Simulation summary

With DFT-HSE06, we obtain for vanadium on Zr's site in free-standing monolayer ZrNCl (β) (remark: a hybrid suits the metal reservoir poorly; not checked against measurements) a formation energy when neutral (from bcc V and hcp Zr) of 2.88 eV.
Calculations on free-standing SnO monolayer with Si at the Sn site with r²SCAN+rVV10 (remark: the same atoms are lower as another defect; a lower bound, as the guest's own compounds aren't counted; not checked against measurements) yield a defect formation energy in the neutral charge state, Sn-rich limit, bulk diamond-cubic Si as the Si reservoir of -0.44 eV and a defect formation energy in the neutral charge state, O-rich limit, bulk diamond-cubic Si as the Si reservoir of -3.07 eV.
With DFT-HSE06, we obtain for Fe substituting for B in free-standing single-layer h-BN (remark: depends on the cell's size; a hybrid suits the metal reservoir poorly; not checked against measurements) a formation energy of the uncharged defect relative to body-centred cubic iron and alpha-boron of 5.66 eV.
Calculations on S-site In in free-standing 1T-HfS2 single layer with r²SCAN+rVV10 (remark: depends on the cell's size; a lower bound, as the guest's own compounds aren't counted; not checked against measurements) yield an E^f[D^0] at the Hf-rich limit, with solid In as the In reservoir of 1.57 eV and an E^f[D^0] at the S-rich limit, with solid In as the In reservoir of 4.17 eV.
Calculations on Br adatom on a freestanding 2H-MoSe2 monolayer with r²SCAN+rVV10 (remark: not checked against measurements) yield a neutral defect formation energy relative to bulk Br of 0.61 eV.
Calculations on H adatom on free-standing monolayer WSi2N4 with rev-vdW-DF2 (remark: not checked against measurements) yield a neutral defect formation energy referenced to H2 gas of 1.49 eV.
With r²SCAN+rVV10, we obtain for V_S–Se_S vacancy–substitution complex, coplanar, in isolated monolayer 2H-WS2 (remark: not checked against measurements) an E_f (q = 0) vs. solid Se and α-S of 3.54 eV.
Calculations on silicon substituting for germanium in a free-standing black-phosphorus-like puckered GeS monolayer with r²SCAN+rVV10 (remark: not checked against measurements) yield a formation energy when neutral (from diamond-structure Si and diamond-structure Ge) of 0.30 eV.
Calculations on the fluorine adatom defect on an unsupported 2H-MoS2 monolayer with 2% in-plane biaxial tensile strain with rev-vdW-DF2 (remark: not checked against measurements) yield a neutral defect formation energy referenced to F2 gas of -0.58 eV.
With rev-vdW-DF2, we obtain for Ga adatom on a freestanding 2H-WSe2 monolayer (remark: not checked against measurements) a neutral defect formation energy relative to bulk Ga of 1.67 eV.
With r²SCAN+rVV10, we obtain for fluorine substituting for sulfur in a free-standing black-phosphorus-like puckered SnS monolayer (remark: not checked against measurements) a formation energy of the neutral defect, referenced to F2 gas and α-S of -1.43 eV.